Calculated properties

Task: estimate the r²SCAN result for paraelectric TaLiO3.
Answer: lithium electric field gradient (Vzz) 0.25 ×10²¹ V/m², EFG asymmetry (Li) 0.00, absolute value of eQV_zz/h at the lithium nucleus 0.242 MHz, highest NQR transition frequency for Li 0.121 MHz, tantalum electric field gradient (Vzz) -1.28 ×10²¹ V/m² and EFG asymmetry (Ta) 0.00

Task: estimate the r²SCAN result for RuIrF6 (R-3).
Answer: bulk modulus B0 60 GPa

Task: estimate the r²SCAN result for Ag2Ca5Sb (I4/mcm).
Answer: mean Ca Bader volume 17.8 Å^3, mean Ag Bader volume 44.4 Å^3 and mean Sb Bader volume 60.1 Å^3

Q: What does r2SCAN+rVV10 give for ordered TiSe0.5S1.5 (R-3m)?
A: The formation energy from the elements is -1.45 eV/atom.